Calculated properties

We ran PET-OMAD-S (machine-learned potential) on the (11-20) surface of Al3InN4 [No. 156] (8.0 Å film) and found that its surface formation energy is 1.77 J/m^2.
We ran r²SCAN on N-site C (next to 3 Ta and 3 W) in WTaTiN3 [No. 156] (1 in 12) and found that its ΔE_sub is 0.62 eV.
We ran HSE06@PBE on a 2D sheet of bismuth(III) telluride [No. 166] (1 layer) and found that its EA is 4.09 eV. In the lab, Bi2Te3 (R-3m) shows an electron affinity of 5.2 eV.
We ran PBEsol on the (010) surface of Zn2SSe [No. 26] (6.8 Å film) (remark: doubtful: it includes the strain energy of another functional's geometry) and found that its surface formation energy is 0.46 J/m^2.
When Zr-site Hf in Ta4ZrC5 [No. 166] (1 in 4) is calculated with PET-OMAD-S (machine-learned potential), the ΔE_sub is -0.09 eV.
We ran LAK on I-site Te in potassium iodide [No. 221] (1 in 16) and found that its total spin magnetic moment of the cell is 1 μB and its highest spin moment of any atom is 0.396 μB.
We ran SevenNet-0 (machine-learned potential) on SnAl4SiO10 [No. 38] and found that its polycrystalline shear wave velocity is 4.590 km/s and its Debye temperature from elastic constants is 699.1 K.
When AlGaN2 [No. 8] is calculated with PET-OMAD-S (machine-learned potential), the cell volume per atom is 10.9 Å³ per atom.
We ran PBE+D3(BJ) on InSbSTe2 [R3m] (remark: doubtful) and found that its average ε∞ is 27.65.
We ran r2SCAN+rVV10 on the (110) surface of cubic tricesium hexafluoroaluminate (9.8 Å film) and found that its IP is 7.01 eV.
When the (11-20) surface of AlBN2 [P3m1] (7.1 Å film) is calculated with LDA, the IP is 5.24 eV.
When the (11-20) surface of ZnMgO2 [No. 156] (9.8 Å film) is calculated with PBE, the IP is 5.69 eV.
We ran PBE on the (010) surface of Ge2N2O [Cmc21] (5.8 Å film) and found that its IP is 6.41 eV.
We ran PBEsol on Zr2LaNaO6 [No. 44] and found that its enthalpy of formation is -3.28 eV/atom.
We ran PBEsol on Sb substituting for Co in Mg2CoZnO4 [Pmm2] (1 in 4) (remark: doubtful: the moment doesn't fit the electron count, so bands are partly filled on this k-mesh) and found that its total spin magnetic moment of the cell is 2.787 μB and its highest spin moment of any atom is 2.318 μB.
When a neutral Sn vacancy in HfSnO4 [Cmmm] (under +1.6% of biaxial strain in the (100) plane ({110} on the underlying tetragonal axes), 24-atom cell) is calculated with LDA, the total spin magnetic moment of the cell is 3.991 μB and the highest spin moment of any atom is 0.452 μB.
We ran revPBE on the (100) surface of WTiO5 [No. 31] (5.7 Å film) and found that its IP is 6.82 eV.
We ran PBEsol on Ga4PSb3 [Cm] and found that its theoretical density is 5.342 g/cc, its mean NN distance is 2.501 Å, its length of lattice vector a is 13.92 Å, its unit-cell edge length b is 4.203 Å, its c is 7.285 Å and its conventional unit cell angle β is 100.0 degrees.
We ran vdW-DF2 on a (110) surface slab of AgNi (about 8 Å thick, with Cu for the outermost Ag) and found that its magnetization M is 0.24 μB/atom.
When a neutral Zr antisite on the Hf site in hafnium zirconate [No. 11] (24-atom cell) is calculated with PBE, the mean radial displacement of the defect's first coordination shell (positive outward) is 0.014 Å and the maximum change in position of a host atom is 0.015 Å.
When Al substituting for In (next to 10 Au and 2 Ni) in Ni5Au7AgIn3 [Amm2] (1 in 6) is calculated with PBEsol, the length of lattice vector a is 9.018 Å, the unit-cell edge length b is 5.602 Å, the c is 9.764 Å, the average of the 12 shortest interatomic distances from the doping site is 2.797 Å and the ΔV/V (per-atom volumes) is -1.262 %.
When the (11-20) surface of GaInP2 [No. 166] (5.7 Å film) is calculated with LDA, the near-Fermi-level density of states (DOS, window half-width ≈ 0.2 eV) is 0.818 states/eV per atom.
When a neutral Ga-on-Ag antisite (site 2 of 2) in Ag2InGaO4 [P2/m] (32-atom cell) is calculated with PBE0@PBE (remark: doubtful), the computed width of the largest electronic gap close to EF is 1.999 eV and the computed gap between the highest occupied and lowest unoccupied levels is 1.999 eV.
When the (001) surface of NbS2 [I41/amd] (11.9 Å film) is calculated with PBEsol (remark: doubtful), the near-Fermi-level density of states (DOS, window half-width ≈ 0.2 eV) is 0.389 states/eV per atom.
When the (110) surface of B2 cobalt monoaluminide [No. 221] (6.0 Å film) is calculated with r²SCAN, the near-Fermi-level density of states (DOS, window half-width ≈ 0.2 eV) is 0.728 states/eV per atom.
We ran PBE on Cs4Pb2SnGeI12 [Pm] and found that its direction-averaged hole mass mh (harmonic mean) is 1.569 m_e and its energy relative to the composition-weighted average of Cs2PbSnI6 and Cs2PbGeI6 in their Pmc21 forms is 0.525 meV/atom.
We ran PBEsol on the (110) surface of titanium monoaluminide [No. 47] (9.5 Å film) and found that its mean NN distance is 2.729 Å, its geometric slab thickness excluding atomic radii is 7.334 Å and its minimum nearest-neighbour distance is 2.670 Å.
When Sn2SiGe3 [No. 8] is calculated with PET-OMat-S (machine-learned potential), the bulk modulus K is 51 GPa.
When the (100) surface of alpha-cristobalite SiO2 [P41212] (7.6 Å film) is calculated with PBEsol, the IP is 8.04 eV. Experimentally, SiO2 (amorphous) has an ionisation energy of 9.4 eV.
When the (0001) surface of elemental silver [No. 166] (4.9 Å film) is calculated with r²SCAN, the computed VBM–CBM gap is 0.00 eV. In experiments on bulk Ag (Fm-3m), the band gap is 0 eV (a metal, no gap).
We ran r²SCAN on Cu4CoIrMoW [No. 38] and found that its near-Fermi-level density of states (DOS, window half-width ≈ 0.4 eV) is 0.852 states/eV per atom and its energy relative to the composition-weighted average of WMoIrCo5 and WMoIrCu5 in their Amm2 forms is 41.89 meV/atom.
When Ti2VTaO8 [No. 71] is calculated with BLYP, the computed VBM–CBM gap is 0.00 eV.